Calculated properties

According to RS-DDH, triclinic RbSnGaF6 [P1] (with the lattice vectors of RbSnAlF6) has a calculated smallest direct gap of 7.785 eV.

According to mBEEF, CaZn2S2Te [P3m1] has a calculated smallest direct gap of 1.173 eV.